Calculations on a surface Hf atom (bonded to 4 F and 4 O; 2.2 Å below the adsorbate-free surface's top heavy atom; one of 2 alike) beside intact adsorbed acetone on fluorinated m-HfO2(-111) slab with 18.3 F atoms per nm² of surface (adsorption density 0.76 nm⁻²) with r²SCAN ΔSCF on r²SCAN+rVV10 geometries (remark: its lab check passed, but had no case like this; the surface is metastable, as it has a lower form; its calibration, in a metal, may not carry over; a bond of the surface opens; less sure for a transition metal in a compound) yield a binding energy Eb of the hafnium 4f7/2 level with respect to the vacuum level of the surface without adsorbates (calibrated to one measured line) of 24.72 eV.